DFT results

DFT-HSE06 run on barium platinum aluminum oxide Ba5Pt2AlO11 (space group #62) finished: highest Pt on-site moment magnitude within atom-centered spheres = 0.32 μB, highest O on-site moment magnitude within atom-centered spheres = 0.20 μB
DFT-HSE06 run on CuZn3O(PO4)2 (space group C2/m) finished: highest Cu on-site moment magnitude within atom-centered spheres = 0.80 μB
DFT-HSE06 run on potassium thallium manganese chloride KTlMnCl4 (space group #11) finished: highest Mn on-site moment magnitude within atom-centered spheres = 4.30 μB
DFT-HSE06 run on calcium bismuth chromium oxide Ca2BiCrO6 (space group #36) finished: highest Cr on-site moment magnitude within atom-centered spheres = 0.80 μB
DFT-HSE06 run on zinc molybdenum oxide ZnMoO2 (space group #166) finished: highest Mo on-site moment magnitude within atom-centered spheres = 1.63 μB
DFT-HSE06 run on NbW3(PO4)6 (space group #1) finished: highest W on-site moment magnitude within atom-centered spheres = 1.41 μB
DFT-HSE06 run on uranium niobium oxide UNb2O6 (space group #12) finished: highest U on-site moment magnitude within atom-centered spheres = 1.68 μB
DFT-HSE06 run on II-NaFeP2O7 finished: highest Fe on-site moment magnitude within atom-centered spheres = 4.09 μB
DFT-HSE06 run on Li2CoSi2O6 (space group Fdd2) finished: highest Co on-site moment magnitude within atom-centered spheres = 2.51 μB
DFT-HSE06 run on iron gold bromide FeAuBr5 (space group #15) finished: highest Fe on-site moment magnitude within atom-centered spheres = 3.87 μB, highest Au on-site moment magnitude within atom-centered spheres = 0.18 μB, highest Br on-site moment magnitude within atom-centered spheres = 0.16 μB
DFT-HSE06 run on Yb(O2)F2 (space group #12) finished: highest Yb on-site moment magnitude within atom-centered spheres = 0.96 μB, highest O on-site moment magnitude within atom-centered spheres = 0.31 μB
DFT-HSE06 run on Cs2WBr4Cl2 (space group #12) finished: highest W on-site moment magnitude within atom-centered spheres = 1.21 μB
DFT-HSE06 run on magnesium niobium vanadium oxide Mg2NbVO6 (space group #146) finished: highest V on-site moment magnitude within atom-centered spheres = 1.52 μB
DFT-HSE06 run on Na2U2O5F2 (space group I4/mmm) finished: highest U on-site moment magnitude within atom-centered spheres = 0.88 μB
DFT-HSE06 run on potassium sodium cerium iodide KNa2CeI6 (space group #146) finished: highest Ce on-site moment magnitude within atom-centered spheres = 1.01 μB
DFT-HSE06 run on Ag2FeTeO6 (space group #148) finished: highest Fe on-site moment magnitude within atom-centered spheres = 4.08 μB, highest Ag on-site moment magnitude within atom-centered spheres = 0.20 μB, highest O on-site moment magnitude within atom-centered spheres = 0.20 μB